Calculations on cubic AgMnO₃ (#204) with DFT-HSE06 yield a computed energy gap of 0.00 eV. Calculations on trigonal CeP₂O₆F₂ (#164) with DFT-HSE06 yield a computed energy gap of 3.12 eV.